Calculated properties

formula & symmetry & functional & formation energy from the elements [eV atom⁻¹] \\
\hline
Mg3Cd4S2Se5 & R3m & AM05 & -0.86 \\